According to HSE06 on r2SCAN geometries, an H atom (neighbours Ga at 1.64 Å (which has 3 O), Zn at 1.75 Å (3 O); nearest O at 2.87 and 2.92 Å) at an O vacancy holding one H (charge 0; as H on metal; the missing O was bonded to 1 In, 1 Ga and 1 Zn; nearest metals Zn at 1.7 Å, Ga at 1.9 Å, In at 2.8 Å, Ga at 3.2 Å and Zn at 3.7 Å) in amorphous InGaZnO4 of low density (4.75 g/cm³) (remark: not checked against measurements; a learned potential made the glass; it may ionize in a larger cell; this form is never the stable one in HSE06) has a ¹H isotropic hyperfine parameter a of 18.3 MHz, a smallest-magnitude principal value of the ¹H hyperfine tensor of 13.8 MHz, a ¹H A-tensor principal value (middle by absolute value) of 15.3 MHz and a largest-magnitude principal value of the ¹H hyperfine tensor of 25.9 MHz.